Simulation summary

| Compound | Symmetry | Theory | ε$_{∞}$ (HSE06) |
|---|---|---|---|
| CdCN$_{2}$ | R-3m | HSE06, on the structure from r2SCAN | 3.99 |